First-principles data

Q: What does PBE give for Mg5Zn3Se8 in R3m?
A: The mass per unit volume is 4.790 g/cm^3, the mean distance to the closest neighbouring atom is 2.726 Å, the cell parameter a is 3.839 Å, the unit-cell edge length c is 77.35 Å and the average of the 6 shortest interatomic distances from the Se site is 2.741 Å.

Task: estimate the PBE result for Na2MnZnP2 in P-4m2.
Answer: mass per unit volume 3.382 g/cm^3, mean distance to the closest neighbouring atom 2.645 Å, cell parameter a 4.034 Å, unit-cell edge length c 6.886 Å and average of the 4 shortest interatomic distances from the P site 2.470 Å

Task: estimate the PBEsol result for bcc iron.
Answer: mass per unit volume 8.455 g/cm^3, mean distance to the closest neighbouring atom 2.424 Å, cell parameter a 2.799 Å and average of the 8 shortest interatomic distances from the Fe site 2.424 Å
In the lab, Fe (Im-3m) shows a density of 7.9 g/cm³ (99.95% pure) and a = 2.86 Å (bcc, 298 K).

Task: estimate the r2SCAN result for KTe2Se6 in R-3m.
Answer: mass per unit volume 4.073 g/cm^3, mean distance to the closest neighbouring atom 2.705 Å, cell parameter a 9.512 Å, unit-cell edge length c 23.98 Å and average of the 6 shortest interatomic distances from the K site 3.700 Å